HISS predicts that the Ni_Co defect (6-fold site) in Co7 Ge6 Zr4 [Im3̄m] (1-in-14 replacement) has an average DOS within approximately ±0.4 eV of the Fermi level of 0.335 states/eV per atom.
r²SCAN-L gives O2 Pt1 Rh1 [R3̄m] a calculated VBM–CBM gap of 0.00 eV.
r2SCAN meta-GGA predicts that the Cl_S defect in stannite copper zinc germanium sulfide (doped with 3.12% chlorine) has a calculated widest gap in the density of states around E_F of 0.344 eV and a calculated occupied-unoccupied gap of 0.344 eV. Experiment gives undoped Cu2ZnGeS4 (stannite, I-42m) a band gap of 2.25 eV (300 K, direct).
DFT-LDA gives the neutral V_F defect (3-fold site) in Cs1 F4 Mn1 [P4/n] (24-atom cell, chemical potentials of the pure elements) (remark: doubtful: it includes the strain energy of another functional's geometry) a formation enthalpy of 4.04 eV.
r2SCAN meta-GGA predicts that the (112̄0) surface of Co2 Ni3 Pt2 [R3m] (3.9-Å-thick slab) has a surface formation energy of 2.16 J m⁻².
MS1 gives the In_Zn defect (next to 6 Pd and 8 Zn) in Pd2 Zn3 [R3̄m] (1-in-21 replacement) an average DOS within approximately ±0.4 eV of the Fermi level of 0.221 states/eV per atom.
GAM predicts that the (001) surface of GaAlP2 [P21/m] (12.9 Å film) has an E_vac − E_CBM of 3.59 eV.
DFT-LDA predicts that the (100) surface of In4GaAs5 [I-4m2] (8.5 Å film) (remark: doubtful: it includes the strain energy of another functional's geometry) has a surface formation energy of 0.68 J m⁻².
r2SCAN meta-GGA gives the (010) surface of Al1 Ba2 [C2/m] (4.5-Å-thick slab) an average DOS within approximately ±0.2 eV of the Fermi level of 1.641 states/eV per atom.
GAM gives the O_N defect (site 3 of 6) in Al2 In2 N3 Sb1 [Pm] (1-in-12 replacement) an average DOS within approximately ±0.4 eV of the Fermi level of 0.131 states/eV per atom.
HSE06 hybrid DFT predicts that ordered Al₂Se₂.₅S₀.₅ [Cm] has a m_h* (harmonic average over directions) of 1.020 m₀ and a ΔH_mix relative to Al₂S₃ (Imm2) and Al₂Se₃ (Imm2) of 1.270 meV/atom.
r2SCAN meta-GGA predicts that N1 Ti2 Zr1 [Cmmm] has an average DOS within approximately ±0.4 eV of the Fermi level of 0.549 states/eV per atom.